amorphous InGaZnO4, In atom (bonded to 5 O; 3.27 Å from the defect) at an O vacancy holding one H (charge -1; as H on metal; the missing O was bonded to 1 In and 3 Zn; nearest metals In at 1.4 Å, Zn at 2.2 Å, Zn at 2.4 Å, Zn at 3.0 Å and In at 3.2 Å) | HSE06 on r²SCAN geometries (remark: such values missed their lab check, which had only other elements; a learned potential made the glass; metals trap two of the electrons, and in HSE06 such forms are almost never as stable as charge +1; includes a lasting rearrangement of the glass) | ¹¹⁵In NQCC (C_Q) -200 MHz